Relaxed structures from a DFT study of SiH2F adsorbed on Co/Si-terminated CoSi2(110)

They can include metastable forms and reference structures, such as a clean host or a free molecule. Learned potentials proposed many of the starting structures, and made any amorphous part.

A slab (Co30FH2Si61), relaxed in rev-vdW-DF2 with the first 54 atoms held:
94
Lattice="11.3475 0 0 -3.7825 10.6985 0 0 0 25" pbc="T T F"
Co 0 0 6
Si 6.935 0.446 6
Si 9.456 1.337 6
Co 5.043 1.783 6
Si 0.63 2.229 6
Si 3.152 3.12 6
Co -1.261 3.566 6
Si 5.674 4.012 6
Si 8.195 4.904 6
Co 3.783 5.349 6
Si -0.63 5.795 6
Si 1.891 6.687 6
Co -2.522 7.132 6
Si 4.413 7.578 6
Si 6.935 8.47 6
Co 2.522 8.915 6
Si -1.891 9.361 6
Si 0.63 10.253 6
Si 1.261 0.446 7.891
Co 8.195 0.892 7.891
Si 3.783 1.337 7.891
Si 6.304 2.229 7.891
Co 1.891 2.675 7.891
Si 8.826 3.12 7.891
Si 0 4.012 7.891
Co 6.935 4.458 7.891
Si 2.522 4.904 7.891
Si 5.043 5.795 7.891
Co 0.63 6.241 7.891
Si 7.565 6.687 7.891
Si -1.261 7.578 7.891
Co 5.674 8.024 7.891
Si 1.261 8.47 7.891
Si 3.782 9.361 7.891
Co -0.63 9.807 7.891
Si 6.304 10.253 7.891
Co 0 0 9.783
Si 6.935 0.446 9.783
Si 9.456 1.337 9.783
Co 5.043 1.783 9.783
Si 0.63 2.229 9.783
Si 3.152 3.12 9.783
Co -1.261 3.566 9.783
Si 5.674 4.012 9.783
Si 8.195 4.904 9.783
Co 3.783 5.349 9.783
Si -0.63 5.795 9.783
Si 1.891 6.687 9.783
Co -2.522 7.132 9.783
Si 4.413 7.578 9.783
Si 6.935 8.47 9.783
Co 2.522 8.915 9.783
Si -1.891 9.361 9.783
Si 0.63 10.253 9.783
Co 8.196 0.882 11.621
Co 1.885 2.659 11.628
Co -0.619 9.796 11.616
Si 1.255 0.425 11.703
Si 3.794 1.337 11.683
Si 6.301 2.213 11.685
Si 8.849 3.104 11.697
Si -0.003 4.017 11.686
Co 6.951 4.457 11.665
Si 2.528 4.878 11.662
Si 5.044 5.795 11.671
Co 0.642 6.262 11.668
Si 7.561 6.704 11.687
Si -1.279 7.583 11.699
Co 5.644 8.038 11.667
Si 3.735 9.368 11.746
Si 6.316 10.266 11.706
Si 1.298 8.482 11.751
Si 0.667 2.237 13.534
Si 3.144 3.097 13.536
Si 5.635 3.989 13.49
Si 8.235 4.919 13.511
Co 3.789 5.335 13.519
Si -0.637 5.788 13.526
Si 4.367 7.563 13.525
Si 6.935 8.473 13.526
Si 0.525 10.283 13.547
Co 0 0.001 13.579
Si 7.005 0.519 13.573
Si 9.417 1.32 13.575
Co 5.049 1.764 13.56
Co -1.244 3.553 13.564
Si 1.853 6.591 13.581
Co 8.814 7.15 13.569
Si -1.846 9.399 13.569
Co 2.497 9.012 13.736
H 2.637 9.272 15.303
Si 1.775 7.842 15.558
F 0.4 8.244 16.3
H 2.634 7.217 16.599

A slab (Co30FH2Si61), relaxed in rev-vdW-DF2 with the first 54 atoms held:
94
Lattice="11.3475 0 0 -3.7825 10.6985 0 0 0 25" pbc="T T F"
Co 0 0 6
Si 6.935 0.446 6
Si 9.456 1.337 6
Co 5.043 1.783 6
Si 0.63 2.229 6
Si 3.152 3.12 6
Co -1.261 3.566 6
Si 5.674 4.012 6
Si 8.195 4.904 6
Co 3.783 5.349 6
Si -0.63 5.795 6
Si 1.891 6.687 6
Co -2.522 7.132 6
Si 4.413 7.578 6
Si 6.935 8.47 6
Co 2.522 8.915 6
Si -1.891 9.361 6
Si 0.63 10.253 6
Si 1.261 0.446 7.891
Co 8.195 0.892 7.891
Si 3.783 1.337 7.891
Si 6.304 2.229 7.891
Co 1.891 2.675 7.891
Si 8.826 3.12 7.891
Si 0 4.012 7.891
Co 6.935 4.458 7.891
Si 2.522 4.904 7.891
Si 5.043 5.795 7.891
Co 0.63 6.241 7.891
Si 7.565 6.687 7.891
Si -1.261 7.578 7.891
Co 5.674 8.024 7.891
Si 1.261 8.47 7.891
Si 3.782 9.361 7.891
Co -0.63 9.807 7.891
Si 6.304 10.253 7.891
Co 0 0 9.783
Si 6.935 0.446 9.783
Si 9.456 1.337 9.783
Co 5.043 1.783 9.783
Si 0.63 2.229 9.783
Si 3.152 3.12 9.783
Co -1.261 3.566 9.783
Si 5.674 4.012 9.783
Si 8.195 4.904 9.783
Co 3.783 5.349 9.783
Si -0.63 5.795 9.783
Si 1.891 6.687 9.783
Co -2.522 7.132 9.783
Si 4.413 7.578 9.783
Si 6.935 8.47 9.783
Co 2.522 8.915 9.783
Si -1.891 9.361 9.783
Si 0.63 10.253 9.783
Co 8.197 0.875 11.613
Co 6.95 4.452 11.633
Co -0.625 9.799 11.62
Si 1.255 0.422 11.696
Si 3.798 1.329 11.685
Si 6.302 2.223 11.681
Co 1.879 2.666 11.671
Si 8.842 3.107 11.698
Si -0.009 4.034 11.687
Si 2.516 4.904 11.668
Si 5.05 5.771 11.661
Co 0.641 6.272 11.663
Si 7.566 6.696 11.69
Si -1.282 7.583 11.707
Co 5.646 8.03 11.666
Si 1.295 8.501 11.745
Si 6.315 10.259 11.697
Si 3.742 9.351 11.753
Si 0.573 2.211 13.495
Si 3.212 3.125 13.486
Si 5.684 4.006 13.531
Si 8.172 4.912 13.529
Co 3.779 5.338 13.516
Si -0.638 5.798 13.537
Si 1.924 6.701 13.53
Si 6.923 8.458 13.525
Si 7.009 0.54 13.551
Si 9.414 1.321 13.576
Co 5.061 1.763 13.559
Co -1.265 3.575 13.562
Co 8.817 7.146 13.576
Si 4.495 7.53 13.579
Si -1.848 9.391 13.577
Si 0.535 10.264 13.567
Co 7.564 10.683 13.57
Co 2.476 9.007 13.737
H 2.199 9.117 15.305
Si 3.77 8.552 15.557
F 4.582 9.732 16.3
H 3.503 7.522 16.596

A slab (Co30FH2Si61), relaxed in rev-vdW-DF2 with the first 54 atoms held:
94
Lattice="11.3475 0 0 -3.7825 10.6985 0 0 0 25" pbc="T T F"
Co 0 0 6
Si 6.935 0.446 6
Si 9.456 1.337 6
Co 5.043 1.783 6
Si 0.63 2.229 6
Si 3.152 3.12 6
Co -1.261 3.566 6
Si 5.674 4.012 6
Si 8.195 4.904 6
Co 3.783 5.349 6
Si -0.63 5.795 6
Si 1.891 6.687 6
Co -2.522 7.132 6
Si 4.413 7.578 6
Si 6.935 8.47 6
Co 2.522 8.915 6
Si -1.891 9.361 6
Si 0.63 10.253 6
Si 1.261 0.446 7.891
Co 8.195 0.892 7.891
Si 3.783 1.337 7.891
Si 6.304 2.229 7.891
Co 1.891 2.675 7.891
Si 8.826 3.12 7.891
Si 0 4.012 7.891
Co 6.935 4.458 7.891
Si 2.522 4.904 7.891
Si 5.043 5.795 7.891
Co 0.63 6.241 7.891
Si 7.565 6.687 7.891
Si -1.261 7.578 7.891
Co 5.674 8.024 7.891
Si 1.261 8.47 7.891
Si 3.782 9.361 7.891
Co -0.63 9.807 7.891
Si 6.304 10.253 7.891
Co 0 0 9.783
Si 6.935 0.446 9.783
Si 9.456 1.337 9.783
Co 5.043 1.783 9.783
Si 0.63 2.229 9.783
Si 3.152 3.12 9.783
Co -1.261 3.566 9.783
Si 5.674 4.012 9.783
Si 8.195 4.904 9.783
Co 3.783 5.349 9.783
Si -0.63 5.795 9.783
Si 1.891 6.687 9.783
Co -2.522 7.132 9.783
Si 4.413 7.578 9.783
Si 6.935 8.47 9.783
Co 2.522 8.915 9.783
Si -1.891 9.361 9.783
Si 0.63 10.253 9.783
Co 0.638 6.231 11.608
Co 5.674 8.014 11.622
Co -0.635 9.793 11.622
Si 1.259 0.449 11.685
Co 8.211 0.887 11.671
Si 3.786 1.309 11.658
Si 6.307 2.225 11.669
Co 1.901 2.693 11.664
Si 8.823 3.132 11.686
Si -0.015 4.02 11.699
Co 6.907 4.472 11.687
Si 2.552 4.919 11.748
Si 4.992 5.807 11.743
Si 7.576 6.707 11.705
Si -1.263 7.56 11.703
Si 1.27 8.467 11.683
Si 3.778 9.343 11.685
Si 6.328 10.235 11.698
Si 6.874 0.413 13.485
Si 9.506 1.355 13.507
Co 5.039 1.771 13.515
Si 0.629 2.223 13.524
Si 5.588 3.995 13.501
Si 8.239 4.926 13.502
Si -1.836 9.382 13.542
Si 0.617 10.223 13.544
Si 3.106 3.034 13.583
Co -1.264 3.581 13.567
Si -0.575 5.834 13.582
Si 1.763 6.707 13.56
Co -2.517 7.147 13.576
Si 4.486 7.647 13.576
Si 6.897 8.454 13.575
Co 2.528 8.884 13.559
Co -3.761 10.684 13.565
Co 3.751 5.446 13.739
H 3.805 5.723 15.308
Si 2.857 4.335 15.525
H 1.565 4.693 16.165
F 3.766 3.688 16.695

A slab (Co30FH2Si61), relaxed in rev-vdW-DF2 with the first 54 atoms held:
94
Lattice="11.3475 0 0 -3.7825 10.6985 0 0 0 25" pbc="T T F"
Co 0 0 6
Si 6.935 0.446 6
Si 9.456 1.337 6
Co 5.043 1.783 6
Si 0.63 2.229 6
Si 3.152 3.12 6
Co -1.261 3.566 6
Si 5.674 4.012 6
Si 8.195 4.904 6
Co 3.783 5.349 6
Si -0.63 5.795 6
Si 1.891 6.687 6
Co -2.522 7.132 6
Si 4.413 7.578 6
Si 6.935 8.47 6
Co 2.522 8.915 6
Si -1.891 9.361 6
Si 0.63 10.253 6
Si 1.261 0.446 7.891
Co 8.195 0.892 7.891
Si 3.783 1.337 7.891
Si 6.304 2.229 7.891
Co 1.891 2.675 7.891
Si 8.826 3.12 7.891
Si 0 4.012 7.891
Co 6.935 4.458 7.891
Si 2.522 4.904 7.891
Si 5.043 5.795 7.891
Co 0.63 6.241 7.891
Si 7.565 6.687 7.891
Si -1.261 7.578 7.891
Co 5.674 8.024 7.891
Si 1.261 8.47 7.891
Si 3.782 9.361 7.891
Co -0.63 9.807 7.891
Si 6.304 10.253 7.891
Co 0 0 9.783
Si 6.935 0.446 9.783
Si 9.456 1.337 9.783
Co 5.043 1.783 9.783
Si 0.63 2.229 9.783
Si 3.152 3.12 9.783
Co -1.261 3.566 9.783
Si 5.674 4.012 9.783
Si 8.195 4.904 9.783
Co 3.783 5.349 9.783
Si -0.63 5.795 9.783
Si 1.891 6.687 9.783
Co -2.522 7.132 9.783
Si 4.413 7.578 9.783
Si 6.935 8.47 9.783
Co 2.522 8.915 9.783
Si -1.891 9.361 9.783
Si 0.63 10.253 9.783
Co 1.901 2.674 11.607
Co 0.626 6.249 11.609
Co -0.627 9.8 11.609
Si 1.267 0.444 11.685
Co 8.185 0.889 11.673
Si 3.785 1.326 11.695
Si 6.283 2.218 11.7
Si 8.841 3.11 11.678
Si 0.006 4.016 11.685
Co 6.93 4.456 11.713
Si 2.511 4.906 11.691
Si 5.019 5.789 11.704
Si 7.562 6.684 11.672
Si -1.263 7.58 11.7
Co 5.671 8.023 11.709
Si 1.263 8.47 11.704
Si 3.76 9.359 11.7
Si 6.31 10.269 11.678
Co 0.022 0.011 13.547
Si 6.885 0.427 13.511
Si 9.511 1.353 13.507
Si 0.685 2.247 13.539
Co -1.233 3.569 13.546
Si 5.571 3.974 13.495
Si 8.304 4.932 13.471
Si 4.313 7.55 13.491
Si 7.035 8.511 13.471
Co 5.013 1.758 13.574
Si 3.084 3.087 13.563
Co 3.733 5.337 13.567
Si -0.578 5.828 13.57
Si 1.802 6.662 13.578
Co 8.805 7.125 13.603
Co 2.485 8.911 13.579
Si -1.827 9.371 13.573
Si 0.539 10.218 13.577
Si 8.266 6.926 15.835
F 6.739 6.393 16.099
H 9.141 5.95 16.562
H 8.345 8.231 16.567
